DFT results

With HSE06 ΔSCF on r2SCAN+rVV10 geometries, we obtain for a Hf atom (bonded to 3 N and 5 C, and to O of the surface) of intact adsorbed HfCp(NMe2)3 on amorphous HfO2 with 6.7 OH groups/nm² (0.84 nm⁻² coverage) (remark: not checked against measurements; one small patch, and a learned potential made the glass; at best metastable, as a reacted form is lower; a bond of the surface opens; less sure for a transition metal in a compound) a core-level Hf 4f7/2 binding-energy shift (relative to Hf bonded to 3 N and 5 C in gaseous HfCp(NMe2)3) of 0.23 eV.

Calculations on a Hf atom (in HHfI2O; bonded to O and 2 I, and to 2 O of the surface) of the adsorbed product of the step O-HfI3* + H2O → O-HfI2(OH)* + HI (earlier: HfI4 binds at O-H and loses I as HI) on silanol-terminated SiO2 (α-cristobalite, (101) face) with 4.9 single ≡Si–OH sites per nm² (0.61 nm⁻² coverage) with PBEsol ΔSCF on r2SCAN+rVV10 geometries (remark: not checked against measurements; the product may have lower forms; less sure for a transition metal in a compound) yield a core-level Hf 4f7/2 binding-energy shift (relative to Hf bonded to 4 I in gaseous HfI4) of -0.41 eV.

Calculations on a Hf atom (in Cl3Hf; bonded to 3 Cl, and to 2 O of the surface) of the adsorbed product of the step O-H* + HfCl4 → O-HfCl3* + HCl on GaAs (110) face with all top gallium sites singly occupied by OH and all top arsenic sites singly occupied by hydrogen (0.74 nm⁻² coverage) with HSE06 ΔSCF on r2SCAN+rVV10 geometries (remark: not checked against measurements; the surface is metastable, as it has a lower form; the product may have lower forms; less sure for a transition metal in a compound) yield a core-level Hf 4f7/2 binding-energy shift (relative to Hf bonded to 4 Cl in gaseous HfCl4) of -2.90 eV.

With PBEsol ΔSCF on r2SCAN+rVV10 geometries, we obtain for a Hf atom (in C4H14HfN3; bonded to 3 N, and to 2 N of the surface) of the adsorbed product of the step N-Hf(NMe2)3* + NH3 → N-Hf(NH2)(NMe2)2* + HNMe2 (earlier: Hf(NMe2)4 binds at N-H and loses NMe2 as HNMe2) on β-Si3N4(0001) with 6.0 NH2 and 6.0 NH per nm² (coverage 0.67 per nm²) (remark: not checked against measurements; the product may have lower forms; less sure for a transition metal in a compound) a core-level Hf 4f7/2 binding-energy shift (relative to Hf bonded to 4 N in gaseous Hf(NMe2)4) of -1.15 eV.

Calculations on a Hf atom (bonded to 4 O, and to 2 O of the surface) of intact adsorbed Hf(OMe)4 on (110) surface of molybdenum with a 2×1 superstructure of oxygen in threefold hollows at half-monolayer coverage (0.89 nm⁻² coverage) with RPBE ΔSCF on r2SCAN+rVV10 geometries (remark: not checked against measurements; less sure for a transition metal in a compound) yield a core-level Hf 4f7/2 binding-energy shift (relative to Hf bonded to 4 O in gaseous Hf(OMe)4, after adding the adsorbate-free surface's work function) of -0.26 eV.

With HSE06 ΔSCF on r2SCAN+rVV10 geometries, we obtain for a Hf atom (in Cl3Hf; bonded to 3 Cl, and to 3 O of the surface) of the adsorbed product of the step HfCl4 → HfCl3* + Cl* on bare TiO2 rutile (110) surface (0.87 nm⁻² coverage) (remark: not checked against measurements; the product may have lower forms; less sure for a transition metal in a compound) a core-level Hf 4f7/2 binding-energy shift (relative to Hf bonded to 4 Cl in gaseous HfCl4) of -1.65 eV.